Computed values

Crystal; Space group; Method; Result
Sc4As3P; Cmmm; r²SCAN; "mean Bader charge (Sc) 1.69 e; mean Bader charge (As) -1.66 e; mean Bader charge (P) -1.76 e"
triclinic C16H10F4I2N6O2; P-1, no. 2; r²SCAN+rVV10; "mean Bader charge (C) 0.61 e; mean Bader charge (H) 0.26 e; mean Bader charge (O) -1.25 e; mean Bader charge (N) -1.30 e; mean Bader charge (I) 0.29 e; mean Bader charge (F) -0.69 e"
orthorhombic Ca3Pd4As4; Pmmm, no. 47; r²SCAN; "mean Bader charge (Ca) 1.45 e; mean Bader charge (Pd) -0.48 e; mean Bader charge (As) -0.61 e"
tetragonal Ba4As2Te; I41/amd, no. 141; r²SCAN+rVV10; "mean Bader charge (Ba) 1.30 e; mean Bader charge (As) -1.86 e; mean Bader charge (Te) -1.48 e"
LaCu2Ge2; I4/mmm; r²SCAN; "mean Bader charge (La) 1.53 e; mean Bader charge (Cu) -0.17 e; mean Bader charge (Ge) -0.60 e"
triclinic MgV5O10; P1, no. 1; r²SCAN+U; "mean Bader charge (Mg) 1.76 e; mean Bader charge (V) 2.10 e; mean Bader charge (O) -1.22 e"
hexagonal BaAu2Ga3; P6/mmm, no. 191; r²SCAN; "mean Bader charge (Ba) 1.25 e; mean Bader charge (Au) -0.82 e; mean Bader charge (Ga) 0.13 e"
orthorhombic Zr5Rh6In; Immm, no. 71; r²SCAN; "mean Bader charge (Zr) 1.63 e; mean Bader charge (Rh) -1.40 e; mean Bader charge (In) 0.25 e"